Calculated properties

G0W0@ωB97X-D3(BJ)//ωB97X-D3(BJ) gives gaseous CuCl(NH3) (name: amminechlorocopper) (remark: not checked against measurements) a binding energy of occupied level 7 counted down from the HOMO, degenerate levels counted once of 19.1 eV, a binding energy of occupied level 8 counted down from the HOMO, degenerate levels counted once of 22.3 eV and a binding energy of occupied level 9 counted down from the HOMO, degenerate levels counted once of 30.3 eV.
G0W0@ωB97X-D3(BJ)//ωB97X-D3(BJ) predicts that gaseous SbS2 (name: antimony disulfide) (remark: not checked against measurements) has a binding energy of occupied level 7 counted down from the HOMO, degenerate levels counted once of 12.6 eV, a binding energy of occupied level 8 counted down from the HOMO, degenerate levels counted once of 16.0 eV, a binding energy of occupied level 9 counted down from the HOMO, degenerate levels counted once of 16.5 eV, a binding energy of occupied level 10 counted down from the HOMO, degenerate levels counted once of 20.9 eV, a binding energy of occupied level 11 counted down from the HOMO, degenerate levels counted once of 21.5 eV and a binding energy of occupied level 12 counted down from the HOMO, degenerate levels counted once of 22.5 eV.
G0W0@ωB97X-D3(BJ)//ωB97X-D3(BJ) gives gaseous SOCl (name: chlorooxosulfur) (remark: not checked against measurements) a binding energy of occupied level 7 counted down from the HOMO, degenerate levels counted once of 14.6 eV, a binding energy of occupied level 8 counted down from the HOMO, degenerate levels counted once of 15.5 eV, a binding energy of occupied level 9 counted down from the HOMO, degenerate levels counted once of 15.9 eV, a binding energy of occupied level 10 counted down from the HOMO, degenerate levels counted once of 16.2 eV, a binding energy of occupied level 11 counted down from the HOMO, degenerate levels counted once of 16.6 eV and a binding energy of occupied level 12 counted down from the HOMO, degenerate levels counted once of 20.9 eV.
G0W0@ωB97X-D3(BJ)//ωB97X-D3(BJ) predicts that gaseous Y(vinyl)Cl2 (name: dichloro(vinyl)yttrium) (remark: not checked against measurements) has a binding energy of occupied level 7 counted down from the HOMO, degenerate levels counted once of 14.7 eV, a binding energy of occupied level 8 counted down from the HOMO, degenerate levels counted once of 16.5 eV, a binding energy of occupied level 9 counted down from the HOMO, degenerate levels counted once of 19.6 eV, a binding energy of occupied level 10 counted down from the HOMO, degenerate levels counted once of 23.6 eV, a binding energy of occupied level 11 counted down from the HOMO, degenerate levels counted once of 23.8 eV and a binding energy of occupied level 12 counted down from the HOMO, degenerate levels counted once of 24.7 eV.
G0W0@ωB97X-D3(BJ)//ωB97X-D3(BJ) gives gaseous CoCp(CO)(NCMe) (name: (acetonitrile)(carbonyl)(cyclopentadienyl)cobalt) (remark: not checked against measurements; a ground state's spin is unsure) a binding energy of occupied level 7 counted down from the HOMO, degenerate levels counted once of 12.6 eV, a binding energy of occupied level 8 counted down from the HOMO, degenerate levels counted once of 13.2 eV, a binding energy of occupied level 9 counted down from the HOMO, degenerate levels counted once of 13.2 eV, a binding energy of occupied level 10 counted down from the HOMO, degenerate levels counted once of 13.5 eV, a binding energy of occupied level 11 counted down from the HOMO, degenerate levels counted once of 14.2 eV and a binding energy of occupied level 12 counted down from the HOMO, degenerate levels counted once of 14.4 eV.
G0W0@ωB97X-D3(BJ)//ωB97X-D3(BJ) predicts that gaseous SiH2(py) (name: dihydrido(pyridine)silicon) has a binding energy of occupied level 7 counted down from the HOMO, degenerate levels counted once of 14.3 eV, a binding energy of occupied level 8 counted down from the HOMO, degenerate levels counted once of 14.9 eV, a binding energy of occupied level 9 counted down from the HOMO, degenerate levels counted once of 15.9 eV, a binding energy of occupied level 10 counted down from the HOMO, degenerate levels counted once of 16.6 eV, a binding energy of occupied level 11 counted down from the HOMO, degenerate levels counted once of 17.0 eV and a binding energy of occupied level 12 counted down from the HOMO, degenerate levels counted once of 17.2 eV.
G0W0@ωB97X-D3(BJ)//ωB97X-D3(BJ) gives gaseous NClBr (name: bromochloronitrogen) (remark: not checked against measurements) a binding energy of occupied level 7 counted down from the HOMO, degenerate levels counted once of 12.3 eV, a binding energy of occupied level 8 counted down from the HOMO, degenerate levels counted once of 13.9 eV, a binding energy of occupied level 9 counted down from the HOMO, degenerate levels counted once of 14.7 eV, a binding energy of occupied level 10 counted down from the HOMO, degenerate levels counted once of 15.2 eV, a binding energy of occupied level 11 counted down from the HOMO, degenerate levels counted once of 16.0 eV and a binding energy of occupied level 12 counted down from the HOMO, degenerate levels counted once of 16.3 eV.
G0W0@ωB97X-D3(BJ)//ωB97X-D3(BJ) gives gaseous Mo(PF3)2 (name: bis(trifluorophosphine)molybdenum) (remark: not checked against measurements; a ground state's spin is unsure) a binding energy of occupied level 7 counted down from the HOMO, degenerate levels counted once of 12.4 eV, a binding energy of occupied level 8 counted down from the HOMO, degenerate levels counted once of 13.1 eV, a binding energy of occupied level 9 counted down from the HOMO, degenerate levels counted once of 15.1 eV, a binding energy of occupied level 10 counted down from the HOMO, degenerate levels counted once of 15.5 eV, a binding energy of occupied level 11 counted down from the HOMO, degenerate levels counted once of 16.6 eV and a binding energy of occupied level 12 counted down from the HOMO, degenerate levels counted once of 17.6 eV.
G0W0@ωB97X-D3(BJ)//ωB97X-D3(BJ) predicts that gaseous Os(OH)3 (name: trihydroxoosmium) (remark: not checked against measurements) has a binding energy of occupied level 7 counted down from the HOMO, degenerate levels counted once of 12.6 eV, a binding energy of occupied level 8 counted down from the HOMO, degenerate levels counted once of 13.8 eV, a binding energy of occupied level 9 counted down from the HOMO, degenerate levels counted once of 14.2 eV, a binding energy of occupied level 10 counted down from the HOMO, degenerate levels counted once of 14.5 eV, a binding energy of occupied level 11 counted down from the HOMO, degenerate levels counted once of 17.2 eV and a binding energy of occupied level 12 counted down from the HOMO, degenerate levels counted once of 18.0 eV.
G0W0@ωB97X-D3(BJ)//ωB97X-D3(BJ) gives gaseous W(O)Et4 (name: tetraethyloxotungsten) (remark: not checked against measurements) a binding energy of occupied level 7 counted down from the HOMO, degenerate levels counted once of 12.2 eV, a binding energy of occupied level 8 counted down from the HOMO, degenerate levels counted once of 12.3 eV, a binding energy of occupied level 9 counted down from the HOMO, degenerate levels counted once of 12.4 eV, a binding energy of occupied level 10 counted down from the HOMO, degenerate levels counted once of 12.6 eV, a binding energy of occupied level 11 counted down from the HOMO, degenerate levels counted once of 12.7 eV and a binding energy of occupied level 12 counted down from the HOMO, degenerate levels counted once of 13.0 eV.
G0W0@ωB97X-D3(BJ)//ωB97X-D3(BJ) gives gaseous SiEt3 (name: triethylsilicon) (remark: not checked against measurements) a binding energy of occupied level 7 counted down from the HOMO, degenerate levels counted once of 13.0 eV, a binding energy of occupied level 8 counted down from the HOMO, degenerate levels counted once of 13.3 eV, a binding energy of occupied level 9 counted down from the HOMO, degenerate levels counted once of 13.6 eV, a binding energy of occupied level 10 counted down from the HOMO, degenerate levels counted once of 14.5 eV, a binding energy of occupied level 11 counted down from the HOMO, degenerate levels counted once of 15.0 eV and a binding energy of occupied level 12 counted down from the HOMO, degenerate levels counted once of 15.3 eV.
G0W0@ωB97X-D3(BJ)//ωB97X-D3(BJ) predicts that gaseous Se(OMe)2 (name: dimethoxoselenium) has a binding energy of occupied level 7 counted down from the HOMO, degenerate levels counted once of 16.2 eV and a binding energy of occupied level 8 counted down from the HOMO, degenerate levels counted once of 16.7 eV.
G0W0@ωB97X-D3(BJ)//ωB97X-D3(BJ) predicts that gaseous Fe(CO)4(PH3) (name: tetracarbonyl(phosphine)iron) (remark: not checked against measurements) has a binding energy of occupied level 7 counted down from the HOMO, degenerate levels counted once of 15.3 eV, a binding energy of occupied level 8 counted down from the HOMO, degenerate levels counted once of 15.7 eV, a binding energy of occupied level 9 counted down from the HOMO, degenerate levels counted once of 15.7 eV, a binding energy of occupied level 10 counted down from the HOMO, degenerate levels counted once of 16.0 eV, a binding energy of occupied level 11 counted down from the HOMO, degenerate levels counted once of 16.5 eV and a binding energy of occupied level 12 counted down from the HOMO, degenerate levels counted once of 18.5 eV.
G0W0@ωB97X-D3(BJ)//ωB97X-D3(BJ) gives gaseous GeMe3(Me-amd) (name: (N,N'-dimethylacetamidinato)trimethylgermane) a binding energy of occupied level 7 counted down from the HOMO, degenerate levels counted once of 13.5 eV, a binding energy of occupied level 8 counted down from the HOMO, degenerate levels counted once of 13.7 eV, a binding energy of occupied level 9 counted down from the HOMO, degenerate levels counted once of 14.0 eV, a binding energy of occupied level 10 counted down from the HOMO, degenerate levels counted once of 14.0 eV, a binding energy of occupied level 11 counted down from the HOMO, degenerate levels counted once of 14.6 eV and a binding energy of occupied level 12 counted down from the HOMO, degenerate levels counted once of 15.1 eV.
G0W0@ωB97X-D3(BJ)//ωB97X-D3(BJ) predicts that gaseous NiOBr (name: bromooxonickel) (remark: not checked against measurements) has a binding energy of occupied level 7 counted down from the HOMO, degenerate levels counted once of 12.1 eV, a binding energy of occupied level 8 counted down from the HOMO, degenerate levels counted once of 12.6 eV, a binding energy of occupied level 9 counted down from the HOMO, degenerate levels counted once of 12.8 eV, a binding energy of occupied level 10 counted down from the HOMO, degenerate levels counted once of 13.0 eV, a binding energy of occupied level 11 counted down from the HOMO, degenerate levels counted once of 13.2 eV and a binding energy of occupied level 12 counted down from the HOMO, degenerate levels counted once of 13.5 eV.
G0W0@ωB97X-D3(BJ)//ωB97X-D3(BJ) predicts that gaseous WFCl2 (name: dichlorofluorotungsten) (remark: not checked against measurements) has a binding energy of occupied level 7 counted down from the HOMO, degenerate levels counted once of 13.6 eV, a binding energy of occupied level 8 counted down from the HOMO, degenerate levels counted once of 14.4 eV, a binding energy of occupied level 9 counted down from the HOMO, degenerate levels counted once of 15.3 eV, a binding energy of occupied level 10 counted down from the HOMO, degenerate levels counted once of 15.7 eV, a binding energy of occupied level 11 counted down from the HOMO, degenerate levels counted once of 16.0 eV and a binding energy of occupied level 12 counted down from the HOMO, degenerate levels counted once of 16.5 eV.
G0W0@ωB97X-D3(BJ)//ωB97X-D3(BJ) predicts that gaseous TiCl3I (name: trichloroiodotitanium) (remark: not checked against measurements) has a binding energy of occupied level 7 counted down from the HOMO, degenerate levels counted once of 13.9 eV, a binding energy of occupied level 8 counted down from the HOMO, degenerate levels counted once of 21.3 eV, a binding energy of occupied level 9 counted down from the HOMO, degenerate levels counted once of 25.0 eV and a binding energy of occupied level 10 counted down from the HOMO, degenerate levels counted once of 25.4 eV.
G0W0@ωB97X-D3(BJ)//ωB97X-D3(BJ) gives gaseous InEt2 (name: diethylindium) (remark: not checked against measurements) a binding energy of occupied level 7 counted down from the HOMO, degenerate levels counted once of 12.8 eV, a binding energy of occupied level 8 counted down from the HOMO, degenerate levels counted once of 14.3 eV, a binding energy of occupied level 9 counted down from the HOMO, degenerate levels counted once of 14.5 eV, a binding energy of occupied level 10 counted down from the HOMO, degenerate levels counted once of 14.9 eV, a binding energy of occupied level 11 counted down from the HOMO, degenerate levels counted once of 19.7 eV and a binding energy of occupied level 12 counted down from the HOMO, degenerate levels counted once of 23.3 eV.
G0W0@ωB97X-D3(BJ)//ωB97X-D3(BJ) predicts that gaseous ZrFCl2 (name: dichlorofluorozirconium) (remark: not checked against measurements) has a binding energy of occupied level 7 counted down from the HOMO, degenerate levels counted once of 15.9 eV, a binding energy of occupied level 8 counted down from the HOMO, degenerate levels counted once of 24.7 eV, a binding energy of occupied level 9 counted down from the HOMO, degenerate levels counted once of 35.1 eV, a binding energy of occupied level 10 counted down from the HOMO, degenerate levels counted once of 38.1 eV, a binding energy of occupied level 11 counted down from the HOMO, degenerate levels counted once of 38.9 eV and a binding energy of occupied level 12 counted down from the HOMO, degenerate levels counted once of 39.6 eV.
G0W0@ωB97X-D3(BJ)//ωB97X-D3(BJ) predicts that gaseous S(OH)(OiPr) (name: hydroxo(isopropoxo)sulfur) has a binding energy of occupied level 7 counted down from the HOMO, degenerate levels counted once of 14.1 eV, a binding energy of occupied level 8 counted down from the HOMO, degenerate levels counted once of 14.3 eV, a binding energy of occupied level 9 counted down from the HOMO, degenerate levels counted once of 14.5 eV, a binding energy of occupied level 10 counted down from the HOMO, degenerate levels counted once of 15.6 eV, a binding energy of occupied level 11 counted down from the HOMO, degenerate levels counted once of 15.8 eV and a binding energy of occupied level 12 counted down from the HOMO, degenerate levels counted once of 16.4 eV.
G0W0@ωB97X-D3(BJ)//ωB97X-D3(BJ) gives gaseous TeF5 (name: tellurium pentafluoride) (remark: not checked against measurements) a binding energy of occupied level 7 counted down from the HOMO, degenerate levels counted once of 18.5 eV, a binding energy of occupied level 8 counted down from the HOMO, degenerate levels counted once of 18.9 eV, a binding energy of occupied level 9 counted down from the HOMO, degenerate levels counted once of 19.3 eV, a binding energy of occupied level 10 counted down from the HOMO, degenerate levels counted once of 23.3 eV, a binding energy of occupied level 11 counted down from the HOMO, degenerate levels counted once of 23.8 eV and a binding energy of occupied level 12 counted down from the HOMO, degenerate levels counted once of 37.2 eV.
G0W0@ωB97X-D3(BJ)//ωB97X-D3(BJ) predicts that gaseous ZrCl2(OEt) (name: dichloro(ethoxo)zirconium) (remark: not checked against measurements) has a binding energy of occupied level 7 counted down from the HOMO, degenerate levels counted once of 12.9 eV, a binding energy of occupied level 8 counted down from the HOMO, degenerate levels counted once of 14.1 eV, a binding energy of occupied level 9 counted down from the HOMO, degenerate levels counted once of 15.1 eV, a binding energy of occupied level 10 counted down from the HOMO, degenerate levels counted once of 16.5 eV, a binding energy of occupied level 11 counted down from the HOMO, degenerate levels counted once of 16.8 eV and a binding energy of occupied level 12 counted down from the HOMO, degenerate levels counted once of 20.9 eV.
G0W0@ωB97X-D3(BJ)//ωB97X-D3(BJ) gives gaseous BCl2I (name: dichloroiodoborane) a binding energy of occupied level 7 counted down from the HOMO, degenerate levels counted once of 15.3 eV and a binding energy of occupied level 8 counted down from the HOMO, degenerate levels counted once of 17.4 eV.
G0W0@ωB97X-D3(BJ)//ωB97X-D3(BJ) predicts that gaseous Ru(cod) (name: (1,5-cyclooctadiene)ruthenium) (remark: not checked against measurements) has a binding energy of occupied level 7 counted down from the HOMO, degenerate levels counted once of 11.1 eV, a binding energy of occupied level 8 counted down from the HOMO, degenerate levels counted once of 11.9 eV, a binding energy of occupied level 9 counted down from the HOMO, degenerate levels counted once of 12.0 eV, a binding energy of occupied level 10 counted down from the HOMO, degenerate levels counted once of 12.3 eV, a binding energy of occupied level 11 counted down from the HOMO, degenerate levels counted once of 13.3 eV and a binding energy of occupied level 12 counted down from the HOMO, degenerate levels counted once of 14.2 eV.
G0W0@ωB97X-D3(BJ)//ωB97X-D3(BJ) predicts that gaseous LaOF (name: fluorooxolanthanum) (remark: not checked against measurements) has a binding energy of occupied level 7 counted down from the HOMO, degenerate levels counted once of 25.6 eV, a binding energy of occupied level 8 counted down from the HOMO, degenerate levels counted once of 28.0 eV and a binding energy of occupied level 9 counted down from the HOMO, degenerate levels counted once of 33.3 eV.
G0W0@ωB97X-D3(BJ)//ωB97X-D3(BJ) predicts that gaseous Mo(NtBu)2(NH2)2 (name: diamidobis(tert-butylimido)molybdenum) (remark: not checked against measurements) has a binding energy of occupied level 7 counted down from the HOMO, degenerate levels counted once of 12.1 eV, a binding energy of occupied level 8 counted down from the HOMO, degenerate levels counted once of 12.5 eV, a binding energy of occupied level 9 counted down from the HOMO, degenerate levels counted once of 12.8 eV, a binding energy of occupied level 10 counted down from the HOMO, degenerate levels counted once of 13.0 eV, a binding energy of occupied level 11 counted down from the HOMO, degenerate levels counted once of 13.2 eV and a binding energy of occupied level 12 counted down from the HOMO, degenerate levels counted once of 13.8 eV.
G0W0@ωB97X-D3(BJ)//ωB97X-D3(BJ) predicts that gaseous SnH2(NH2) (name: amidodihydridotin) (remark: not checked against measurements) has a binding energy of occupied level 7 counted down from the HOMO, degenerate levels counted once of 12.7 eV, a binding energy of occupied level 8 counted down from the HOMO, degenerate levels counted once of 16.2 eV, a binding energy of occupied level 9 counted down from the HOMO, degenerate levels counted once of 16.3 eV, a binding energy of occupied level 10 counted down from the HOMO, degenerate levels counted once of 16.7 eV and a binding energy of occupied level 11 counted down from the HOMO, degenerate levels counted once of 26.1 eV.
G0W0@ωB97X-D3(BJ)//ωB97X-D3(BJ) gives gaseous WCl5 (name: tungsten pentachloride) (remark: not checked against measurements) a binding energy of occupied level 7 counted down from the HOMO, degenerate levels counted once of 13.4 eV, a binding energy of occupied level 8 counted down from the HOMO, degenerate levels counted once of 13.9 eV, a binding energy of occupied level 9 counted down from the HOMO, degenerate levels counted once of 14.3 eV, a binding energy of occupied level 10 counted down from the HOMO, degenerate levels counted once of 14.5 eV, a binding energy of occupied level 11 counted down from the HOMO, degenerate levels counted once of 14.7 eV and a binding energy of occupied level 12 counted down from the HOMO, degenerate levels counted once of 15.3 eV.
G0W0@ωB97X-D3(BJ)//ωB97X-D3(BJ) predicts that gaseous Ru(acac)2(CO)2 (name: bis(acetylacetonato)dicarbonylruthenium) (remark: not checked against measurements) has a binding energy of occupied level 7 counted down from the HOMO, degenerate levels counted once of 10.9 eV, a binding energy of occupied level 8 counted down from the HOMO, degenerate levels counted once of 11.1 eV, a binding energy of occupied level 9 counted down from the HOMO, degenerate levels counted once of 12.2 eV, a binding energy of occupied level 10 counted down from the HOMO, degenerate levels counted once of 12.6 eV, a binding energy of occupied level 11 counted down from the HOMO, degenerate levels counted once of 12.6 eV and a binding energy of occupied level 12 counted down from the HOMO, degenerate levels counted once of 13.1 eV.
G0W0@ωB97X-D3(BJ)//ωB97X-D3(BJ) gives gaseous ReO3 (name: rhenium trioxide) (remark: not checked against measurements) a binding energy of occupied level 7 counted down from the HOMO, degenerate levels counted once of 15.3 eV, a binding energy of occupied level 8 counted down from the HOMO, degenerate levels counted once of 16.2 eV, a binding energy of occupied level 9 counted down from the HOMO, degenerate levels counted once of 29.5 eV and a binding energy of occupied level 10 counted down from the HOMO, degenerate levels counted once of 30.3 eV.
G0W0@ωB97X-D3(BJ)//ωB97X-D3(BJ) gives gaseous Si(SiH3)Cl (name: chloro(silyl)silicon) a binding energy of occupied level 7 counted down from the HOMO, degenerate levels counted once of 18.3 eV.
G0W0@ωB97X-D3(BJ)//ωB97X-D3(BJ) gives gaseous i-C4H10 (name: isobutane) a binding energy of occupied level 7 counted down from the HOMO, degenerate levels counted once of 18.9 eV.